DFT results

optB86b-vdW on r2SCAN geometries gives Hf on Ir's site in IrAl (Pm-3m) (remark: not checked against measurements; may not be converged with the cell's size) a dissolution energy of Hf with elemental bulk Hf and Ir as reference states of 2.67 eV.
optB86b-vdW on r2SCAN geometries predicts that Al on Si's site in TiSi2 (Cmcm) (the lowest of the inequivalent sites, rich limits set by the pure elements or spontaneous vacancies, ignoring other compounds) (remark: not checked against measurements) has a solution energy of Al under Ti-rich conditions, relative to bulk Al of -0.91 eV and a solution energy of Al under Si-rich conditions, relative to bulk Al of -0.06 eV.
RPBE on r2SCAN geometries gives interstitial Os in NiSi (Pnma) (remark: not checked against measurements; it pushes an atom of Ni off its site) an E_sol(Os) vs. bulk Os of 1.00 eV.
optB86b-vdW on r2SCAN geometries predicts that a silver interstitial defect in Nb (Im3̄m) (remark: not checked against measurements) has an E_sol(Ag) vs. bulk Ag of 4.32 eV.
PBEsol on r2SCAN geometries predicts that an excess Mn atom in non-crystalline Si₃N₄ (net charge +1, Fermi energy at midgap, cell average over ground-state sites) (remark: not checked against measurements; a learned potential made the glass; the guest binds to a flaw of the glass in some cells) has an E_sol vs. bulk Mn of 1.16 eV and an insertion energy relative to an isolated Mn atom of -3.39 eV.
optB86b-vdW on r2SCAN geometries predicts that substitutional indium on the silicon site in NiSi₂ (Fm3̄m) (remark: not checked against measurements) has a dissolution energy of In with elemental bulk In and Si as reference states of 0.85 eV.
DFT-r2SCAN predicts that substitutional platinum on the aluminum site in Al₃Nb (I4/mmm) (most stable of the symmetry-inequivalent sites, chemical-potential limits from the pure elements or the onset of spontaneous vacancies, other compounds neglected) (remark: not checked against measurements) has a solution energy of Pt under Nb-rich conditions, relative to bulk Pt of -1.19 eV and a solution energy of Pt under Al-rich conditions, relative to bulk Pt of -0.55 eV.
PBEsol on rescaled r2SCAN geometries predicts that interstitial O in ZrB2 (P6/mmm) (most stable site, O taken from O2 gas) (remark: not checked against measurements) has a heat of solution without zero-point correction of 1.36 eV and a ZPE-corrected solution energy (ZPE from r2SCAN) of 1.44 eV.
RPBE on rescaled r2SCAN geometries gives the bound Ar–vacancy pair, with the vacancy on the Ti site, in AlTiN₂ (I4₁/amd) (Ar next to 6 N and 7 Ti and 5 Al, one Al atom moved from its own site to a site of Ti, including the vacancy's formation, Ar taken from Ar gas, removed Ti referred to the pure element) (remark: not checked against measurements) a heat of solution without zero-point correction of 10.88 eV and a ZPE-corrected solution energy (ZPE from r2SCAN) of 10.94 eV.
RPBE on r2SCAN geometries predicts that substitutional gold on the carbon site in Ta₂C (P3̄m1) (Δμi ≤ 0 and vacancy E_f ≥ 0 as the only bounds on the rich limits, no limits from other compounds) (remark: not checked against measurements) has a solution energy of Au under Ta-rich conditions, relative to bulk Au of 5.94 eV and a solution energy of Au under C-rich conditions, relative to bulk Au of 7.92 eV.
DFT-r2SCAN predicts that a sulfur interstitial defect in Ti (P6₃/mmc) (energetically favored site, sulfur surrounded by 6 Ti, supplied by H₂S decomposition giving off H₂) (remark: not checked against measurements) has a heat of solution without zero-point correction of -1.85 eV and an E_sol (with ZPE) of -1.92 eV.
optB86b-vdW on r2SCAN geometries gives Sn on Mo's site in MoP (P-6m2) (remark: not checked against measurements) a dissolution energy of Sn with elemental bulk Sn and Mo as reference states of 4.86 eV.